r²SCAN gives an O atom (bonded to 2 In and 1 Ga; 2.84 Å from the defect) at interstitial H (charge -1; as H on metal; nearest metals In at 1.8 Å, In at 2.1 Å, Ga at 2.9 Å, In at 3.0 Å and Ga at 3.4 Å) in amorphous In-Ga-Zn-O (In:Ga:Zn = 2:3:1) (remark: such values missed their lab check; a learned potential made the glass; usually not the lowest form at this charge; the sign means little, as η is near 1) a C_Q(¹⁷O) of -4.04 MHz and an EFG asymmetry parameter η of 1.
LAK on r2SCAN geometries predicts that an O atom (bonded to 1 Ga and 3 Zn; to 1 Ga and 2 Zn without the defect; 3.69 Å from the defect) at an O vacancy (charge +2; the missing O was bonded to 1 Ga and 2 Zn; nearest metals Zn at 2.6 Å, Zn at 2.8 Å, Zn at 2.9 Å, Ga at 2.9 Å and Ga at 3.5 Å) in amorphous InGaZnO4 (remark: such values missed their lab check; a learned potential made the glass) has a C_Q(¹⁷O) of 3.17 MHz.
LAK on r2SCAN geometries predicts that an O atom (bonded to 4 Zn; 2.95 Å from the defect) at an O vacancy holding one H (charge +1; as H on metal; the missing O was bonded to 4 Zn; nearest metals Zn at 2.0 Å, Zn at 2.1 Å, Zn at 2.2 Å, Zn at 2.6 Å and Zn at 3.6 Å) in amorphous InZnO_x (In/Zn = 1/5) (remark: such values missed their lab check; a learned potential made the glass; includes a lasting rearrangement of the glass) has a C_Q(¹⁷O) of -1.98 MHz.
LAK on r2SCAN geometries gives an O atom (bonded to 4 In at 2.06 to 2.29 Å) in amorphous In-Ga-Zn-O (In:Ga:Zn = 5:1:6) (defect-free, quenched sample 1) (remark: such values missed their lab check; a learned potential made the glass) a C_Q(¹⁷O) of 2.38 MHz.
r2SCAN with semicore states gives an O atom (bonded to 3 In and 1 Ga at 1.83 to 2.45 Å) in amorphous InGaO_x (In/Ga = 2/1) (defect-free, quenched sample 1) (remark: such values missed their lab check; a learned potential made the glass) a C_Q(¹⁷O) of 3.04 MHz.
r²SCAN predicts that an O atom (bonded to 1 In, 1 Ga and 2 Zn; 2.37 Å from the defect) at an O vacancy (charge 0; the missing O was bonded to 3 In and 1 Zn; nearest metals Zn at 1.6 Å, In at 1.9 Å, In at 2.5 Å, In at 2.9 Å and In at 3.1 Å) in amorphous In-Ga-Zn-O (In:Ga:Zn = 3:1:2) (remark: such values missed their lab check; a learned potential made the glass; it may ionize in a larger cell) has a C_Q(¹⁷O) of 2.61 MHz and an EFG asymmetry parameter η of 0.88.
LAK on r2SCAN geometries gives an O atom (bonded to 1 In, 1 Ga and 1 Zn at 1.85 to 2.14 Å) in amorphous In-Ga-Zn-O (In:Ga:Zn = 1:3:2) (defect-free, quenched sample 1) (remark: such values missed their lab check; a learned potential made the glass) a C_Q(¹⁷O) of 4.41 MHz.
HSE06 on r2SCAN geometries gives an O atom (bonded to 3 In and 1 Zn; 2.90 Å from the defect) at interstitial H (charge +1; as a hydroxyl; nearest metals In at 2.5 Å, In at 2.6 Å, Zn at 2.8 Å, In at 3.1 Å and Ga at 3.3 Å) in amorphous In-Ga-Zn oxide (In:Ga:Zn = 10:1:1) (remark: such values missed their lab check; a learned potential made the glass) a C_Q(¹⁷O) of 2.49 MHz.
r²SCAN predicts that an O atom (bonded to 1 Ga and 2 Zn; to 1 In, 1 Ga and 2 Zn without the defect; 2.75 Å from the defect) at an O vacancy holding one H (charge +1; as H on metal; the missing O was bonded to 3 In and 1 Zn; nearest metals Zn at 1.9 Å, In at 2.2 Å, In at 2.3 Å, In at 2.7 Å and Zn at 3.6 Å) in amorphous In-Ga-Zn-O (In:Ga:Zn = 1:1:2) (remark: such values missed their lab check; a learned potential made the glass; includes a lasting rearrangement of the glass) has a C_Q(¹⁷O) of 2.61 MHz and an EFG asymmetry parameter η of 0.68.
LAK on r2SCAN geometries predicts that an O atom (bonded to 2 Ga and 1 Zn at 1.80 to 1.97 Å) in amorphous GaZnO_x (Ga/Zn = 1/5) (defect-free, quenched sample 1) (remark: such values missed their lab check; a learned potential made the glass) has a C_Q(¹⁷O) of 5.06 MHz.
r²SCAN gives an O atom (bonded to 2 In and 2 Zn; 3.47 Å from the defect) at an O vacancy (charge 0; the missing O was bonded to 2 In and 2 Zn; nearest metals Zn at 1.8 Å, In at 1.9 Å, Zn at 2.2 Å, In at 2.5 Å and In at 2.9 Å) in amorphous In-Ga-Zn-O (In:Ga:Zn = 2:1:2) (remark: such values missed their lab check; a learned potential made the glass; it may ionize in a larger cell; the sign means little, as η is near 1) a C_Q(¹⁷O) of 2.86 MHz and an EFG asymmetry parameter η of 0.95.
LAK on r2SCAN geometries gives an O atom (bonded to 2 In and 2 Ga at 1.84 to 2.43 Å) in amorphous In-Ga-Zn oxide (In:Ga:Zn = 4:2:3) (defect-free, quenched sample 5) (remark: such values missed their lab check; a learned potential made the glass) a C_Q(¹⁷O) of -2.45 MHz.
r²SCAN gives an O atom (bonded to 4 In at 2.12 to 2.40 Å) in amorphous In-Ga-Zn oxide (In:Ga:Zn = 4:1:1) (defect-free, quenched sample 4) (remark: such values missed their lab check; a learned potential made the glass) a C_Q(¹⁷O) of 2.51 MHz and an EFG asymmetry parameter η of 0.27.
r²SCAN gives an O atom (bonded to 1 In and 3 Zn at 1.98 to 2.11 Å) in amorphous In-Zn oxide (In:Zn = 1:1) (defect-free, quenched sample 3) (remark: such values missed their lab check; a learned potential made the glass; the sign means little, as η is near 1) a C_Q(¹⁷O) of 2.38 MHz and an EFG asymmetry parameter η of 1.
LAK on r2SCAN geometries predicts that an O atom (of a hydroxyl; neighbours In at 2.17 Å (which has 6 O), In at 2.25 Å (6 O), In at 2.29 Å (6 O); H at 0.967 Å; 0.97 Å from the defect) at interstitial H (charge +1; as a hydroxyl; nearest metals In at 2.7 Å, In at 2.7 Å, In at 2.8 Å, In at 3.2 Å and Ga at 3.4 Å) in amorphous In-Ga-Zn oxide (In:Ga:Zn = 2:1:1) (remark: such values missed their lab check; a learned potential made the glass) has a C_Q(¹⁷O) of -7.00 MHz and an EFG asymmetry parameter η of 0.42.
HSE06 on r2SCAN geometries gives an O atom (bonded to 3 Ga; 3.23 Å from the defect) at an O vacancy (charge 0; the missing O was bonded to 3 Ga; nearest metals Ga at 1.5 Å, Ga at 1.6 Å, Ga at 2.2 Å, Ga at 3.4 Å and Ga at 3.5 Å) in Ga2O3 (amorphous) (remark: such values missed their lab check; a learned potential made the glass) a C_Q(¹⁷O) of 5.07 MHz.
LAK on r2SCAN geometries gives an O atom (bonded to 2 In and 1 Ga; 3.68 Å from the defect) at an O vacancy holding two H (charge +2; as one H on metal and a hydroxyl; the missing O was bonded to 1 Ga and 3 Zn; nearest metals Zn at 1.8 Å, Zn at 1.9 Å, Zn at 2.1 Å, Ga at 2.4 Å and In at 3.4 Å) in amorphous In-Ga-Zn-O (In:Ga:Zn = 1:2:1) (remark: such values missed their lab check; a learned potential made the glass) a C_Q(¹⁷O) of 5.61 MHz.
LAK on r2SCAN geometries predicts that an O atom (bonded to 3 In; to 4 In without the defect; 2.95 Å from the defect) at interstitial H (charge -1; as H on metal; nearest metals In at 1.9 Å, In at 2.0 Å, In at 2.8 Å, In at 2.8 Å and In at 3.1 Å) in amorphous In2O3 (remark: such values missed their lab check; a learned potential made the glass; usually not the lowest form at this charge; includes a lasting rearrangement of the glass) has a C_Q(¹⁷O) of 3.30 MHz.
HSE06 on r2SCAN geometries gives an O atom (bonded to 3 In; 1.79 Å from the defect) at interstitial H (charge +1; as a hydroxyl; nearest metals In at 2.5 Å, In at 2.7 Å, In at 2.7 Å, In at 2.9 Å and Ga at 2.9 Å) in amorphous In-Ga-Zn-O (In:Ga:Zn = 3:2:1) (remark: such values missed their lab check; a learned potential made the glass) a C_Q(¹⁷O) of 5.03 MHz.
LAK on r2SCAN geometries predicts that an O atom (bonded to 2 In and 2 Ga; 3.72 Å from the defect) at an O vacancy holding two H (charge +2; as one H on metal and a hydroxyl; the missing O was bonded to 3 In; nearest metals In at 1.8 Å, In at 2.5 Å, In at 2.7 Å, Zn at 3.3 Å and In at 3.5 Å) in amorphous In-Ga-Zn oxide (In:Ga:Zn = 3:1:1) (remark: such values missed their lab check; a learned potential made the glass) has a C_Q(¹⁷O) of -2.38 MHz.